Simulation summary

| formula | case | method | remark | intrinsic atomic orbital charge on Ru [e] | intrinsic atomic orbital charge on the H2PO4 ligand [e] | mean intrinsic atomic orbital charge per oxo ligand [e] | intrinsic atomic orbital charge on the water ligand [e] | intrinsic atomic orbital charge on the hydroxide ligand [e] | intrinsic atomic orbital charge on the most positive H [e] |
|---|---|---|---|---|---|---|---|---|---|
| [RuO₂(H₂PO₄)(OH)(H₂O)](aq) | trigonal bipyramidal, singlet, ligand bound by 1 phosphoryl O, protonated at phosphoryl O ×2; ligand, in any protonation state: phosphate | ωB97M-V/SMD//B3LYP-D4 with no outer waters | a closed shell was kept, though an open one is lower | 1.83 | -0.56 | -0.55 | 0.21 | -0.39 | 0.451 |